{"formula": "substrate-free HfO2 film 6 cation layers thick, cut parallel to the (001) plane of the monoclinic P21/c crystal", "case": "with 2 × (O replaced by 2 F) on each face per 26 Å² cell", "xc": "one-shot HSE06 on r2SCAN+rVV10 orbitals and geometries", "remark": "not checked against measurements; the k-mesh can miss a band edge", "ionisation energy (mean of both faces) [eV]": 10.33, "electron affinity averaged over both surfaces [eV]": 4.42, "calculated energy band gap (counting any surface states) [eV]": 5.90}
{"formula": "substrate-free Hf0.5Zr0.5O2 film 2 cation layers thick, cut parallel to the (100) plane of the monoclinic P21/c crystal", "case": "Hf and Zr in alternate planes, bare", "xc": "HSE06 on r2SCAN+rVV10 geometries", "remark": "not checked against measurements; the k-mesh can miss a band edge", "ionisation energy (mean of both faces) [eV]": 8.36, "electron affinity averaged over both surfaces [eV]": 3.30, "calculated energy band gap (counting any surface states) [eV]": 5.06}